DFT results

crystal, space group, theory, calculated band gap E_g [eV]
Zr7Mo5C12, P-62m, r2SCAN meta-GGA, 0.0